DFT results

Q: What does r2SCAN on HSE06 geometries give for nitrogen at the oxygen position (N_O) in bixbyite diindium trioxide (charge 0, spin 1/2, about C1 symmetry, nucleus: In with 5 O at 2.14 to 2.27 Å and 1 N at 2.18 Å, 2.18 Å from the atom with the most spin)?
A: The quadrupole coupling eQVzz/h of ¹¹⁵In is -86.0 MHz and the net spin on the atom (in its Voronoi cell) is -0.006 electrons.

Q: What does PBEsol on HSE06 geometries give for a zinc antisite on the gallium site (Zn_Ga) in indium gallium zinc oxide (P2/m) (Ga and Zn ordered in rows, charge +1, spin 1, about Cs symmetry, nucleus: In with 6 O at 2.16 to 2.23 Å, 4.68 Å from the atom with the most spin)?
A: The quadrupole coupling eQVzz/h of ¹¹⁵In is 189 MHz and the net spin on the atom (in its Voronoi cell) is -0.001 electrons.